HSE predicts that Sr3Mg2Al4 (C2/m) has a calculated Eg of 0.0 eV.
HSE predicts that a (100)-oriented MnIr2Ni6 surface (P-1) (8.6 Å film) (remark: not the ground state) has a calculated Eg of 0.0 eV.
HSE gives the neutral V_Zn defect in Ba3Zn2Sn2 (C2/m) (28-atom cell, from the pure elements) (remark: doubtful: it includes the strain energy of another functional's geometry) a formation enthalpy of 0.5 eV.
HSE predicts that the Ag_Mg defect in ordered Mg0.25Cd0.5Hg0.25Se (I-42m) (1 in 4) (remark: doubtful: it includes the strain energy of another functional's geometry) has an energy of substitution of 3.5 eV.